crystal; space group; case; theory; remark; m_h* (harmonic average over directions) [m_0]
tetragonal BaTiO3; P4mm, tetragonal; [001] axis strained uniaxially by +0.8%; r2SCAN; doubtful; 1.291